wolframite-type ScTaO4 (-3% uniaxial strain along [010], other dimensions held) was studied in DFT-PBEsol, where its lowest zone-center optical phonon frequency (negative if imaginary) equals 115.1 cm-1, its orientationally averaged electronic relative permittivity ε_r,∞ equals 5.142 and its long-wavelength refractive index n_∞ averaged over polarisation directions equals 2.268.